half-Heusler TiPtGe, (001)-plane biaxial strain: +1.6%, cell clamped out of plane; PBE (remark: doubtful); effective mass of electrons 0.56 m0
K5CuSb2 (space group R-3m), (0001) biaxial strain, ε = +2.4%; PBEsol (remark: doubtful); average high-frequency dielectric constant 6.917; static refractive index n(0) averaged over directions 2.630